| Crystal | Space group | System | Theory | Remark | Result |
|---|---|---|---|---|---|
| (010) Mg2ZrO4 surface | C2/m | 5.0 Å film | r2SCAN | - | ionization energy 3.94 eV |
| LaNiSnSi | Cmcm | (001) surface, 4.3 Å film | PBEsol | - | surface energy 1.29 J/m2 |
| SrPuO4 | R-3m | neutral Pu on the Sr site (Pu(Sr)), 24-atom cell | PBEsol | doubtful | density of states within about 0.4 eV of the Fermi level 0.760 states/eV per atom; spin polarisation near the Fermi level 100 % |
| MgMnAu2 | P4/mmm | (110) surface, 11.3 Å film | mBEEF | - | work function 4.40 eV |